First-principles data

PBEsol ΔSCF on r²SCAN+rVV10 geometries gives a C atom (bonded to H, 2 C and Zr; one of 5 alike) of intact adsorbed ZrCp(NMe2)3 on bare Ir(111) slab (adsorbed at a surface density of 0.98 × 10¹⁴ per cm²) (remark: its lab check passed, but had no case like this; at best metastable, as a reacted form is lower; the hole is probably overscreened in this small cell; a charge-transfer final state, so the main line may lie higher) a core-level C 1s binding energy (from the Fermi level, calibrated to one measured line) of 285.01 eV.